Calculated properties

VPt3 in Pm-3m, (111) surface, 9.0 Å film by DFT (r2SCAN) (remark: doubtful: it includes the strain energy of another functional's geometry) → surface energy 1.94 J/m²
1T-hafnium disulfide by PBE+D3(BJ) → calculated smallest direct gap 1.795 eV
BiSbV2O8 in P422 by DFT (r2SCAN) → formation energy -1.99 eV per atom
GeSc₂Te₄, Sb_Ge in a sheet, 1/4 substitution by DFT (r2SCAN) → work function 4.64 eV
rhombohedral CoNi in R3̄m, no. 166, (112̄0) face, slab thickness = 7.3 Å by r2SCAN+rVV10 (remark: doubtful: it includes the strain energy of another functional's geometry) → surface energy 2.84 J/m²
high quartz (silica) by HSE06@PBE → calculated band gap 7.38 eV; vs experiment: SiO2 (amorphous, fused silica): band gap 9.0 eV (298 K)
TiMoC2 in R-3m, (11-20) surface, 9.1 Å film by DFT-LDA → density of states within about 0.2 eV of the Fermi level 0.455 states/eV per atom
trigonal MgCdS₂ in P3m1, no. 156, P_S (next to 3 Cd and 1 Mg), 1/18 substitution by DFT (r2SCAN) → calculated widest gap near the Fermi level 1.960 eV, calculated gap between filled and empty levels 0.000 eV